According to r²SCAN, a (2 0 1)-oriented tetragonal Nb3Ge2 surface (P4/mbm, tetragonal) has a work function of 4.45 eV. At the r²SCAN level, a (1 5 0)-oriented orthorhombic HfTiZnN surface (Cmcm, orthorhombic) shows a work function of 3.67 eV. According to r²SCAN, a (0001)-oriented hexagonal Ba3Ga5 surface (P6_3/mmc, hexagonal) has a work function of 2.07 eV. According to r²SCAN, a (1 3 -1)-oriented monoclinic Zr2Ni6Cu surface (C2/m, monoclinic) (spin polarisation off) has a work function of 4.10 eV. At the r²SCAN level, a (01-18)-oriented rhombohedral Ti4C3N surface (R-3m, rhombohedral) shows a work function of 3.88 eV. According to GGA-PBEsol, a (1 0 0)-oriented tetragonal LaPt2Al2 surface (P4/nmm, tetragonal) has a work function of 3.93 eV. According to r2SCAN+rVV10, the (112) surface of ScCuIn2 (I4/mmm) has a work function of 4.21 eV. At the r2SCAN+rVV10 level, a (1 0 0)-oriented cubic perovskite SrTaO3 surface (Pm-3m, cubic) shows a work function of 2.57 eV. At the r²SCAN level, a (1 1 2)-oriented tetragonal ScCu3 surface (I4/mmm, tetragonal) shows a work function of 3.89 eV. According to r2SCAN+rVV10, a (2 0 1)-oriented tetragonal HfZr2Ge2 surface (P4/mbm, tetragonal) has a work function of 4.21 eV. At the r²SCAN level, a (1 0 2)-oriented tetragonal Sr3Si2 surface (P4_32_12, tetragonal) shows a work function of 2.42 eV. According to r²SCAN, a (1 3 0)-oriented orthorhombic Hf3Zr6N surface (Cmc2_1, orthorhombic) has a work function of 3.09 eV. At the r²SCAN level, a (0001)-oriented hexagonal SrNi3Ge2 surface (P6_3/mmc, hexagonal) (spin polarisation off) shows a work function of 2.48 eV. According to r²SCAN, a (0 0 1)-oriented tetragonal HfTiAs surface (I4/mmm, tetragonal) has a work function of 2.94 eV. According to r2SCAN+D3, the (010) surface of HoTe3 (Cmcm) has a work function of 4.90 eV. At the r²SCAN level, the (20-21) surface of BaPt5 (P6/mmm) shows a work function of 4.01 eV. At the r²SCAN level, the (011) surface of Ca3Au3In (Cmcm) shows a work function of 3.04 eV. At the r²SCAN level, a (10-10)-oriented hexagonal ZnMoN2 surface (P6_3mc, hexagonal) shows a work function of 4.81 eV. According to r²SCAN, a (10-11)-oriented trigonal LaMgNi2Ge2 surface (P-3m1, trigonal) (spin polarisation off) has a work function of 3.56 eV. According to r²SCAN, a (1 0 2)-oriented tetragonal Ag3Al surface (P4/nmm, tetragonal) has a work function of 4.19 eV. At the r²SCAN level, the (112) surface of Zr6ON2 (Pnnm) shows a work function of 3.37 eV. At the r2SCAN+rVV10 level, a (0 1 0)-oriented orthorhombic Y3SiS2 surface (Immm, orthorhombic) shows a work function of 2.91 eV. At the r²SCAN level, a (0 0 1)-oriented orthorhombic NbPd6Ag surface (Cmmm, orthorhombic) shows a work function of 4.58 eV. According to r²SCAN, a (0 0 1)-oriented orthorhombic HfPtZn surface (Cmcm, orthorhombic) has a work function of 4.23 eV. According to r²SCAN, the (10-11) face of hexagonal LaGe2 (lanthanum digermanide) (P6/mmm, hexagonal) has a work function of 3.80 eV. According to r²SCAN, a (1 1 0)-oriented tetragonal CaZrPd2 surface (P4/mmm, tetragonal) has a work function of 3.29 eV. At the r²SCAN level, a (11-22)-oriented hexagonal Sc5MgGa3 surface (P6_3/mcm, hexagonal) shows a work function of 3.67 eV. According to r²SCAN, a (1 1 2)-oriented tetragonal Ta2Ga surface (I4/mcm, tetragonal) has a work function of 4.15 eV. According to GGA-PBEsol, a (0 1 0)-oriented post-perovskite NaIrO3 surface has a work function of 2.12 eV. According to r²SCAN, a (3 0 -1)-oriented monoclinic Ni5Ge3 surface (C2/c, monoclinic) (spin polarisation off) has a work function of 4.91 eV. At the r²SCAN level, a (0 0 1)-oriented monoclinic CoAlSi surface (P2_1/m, monoclinic) (spin polarisation off) shows a work function of 3.89 eV. According to r²SCAN, a (0001)-oriented rhombohedral Ti2Cr2C3 surface (R-3m, rhombohedral) (spin polarisation off) has a work function of 4.31 eV.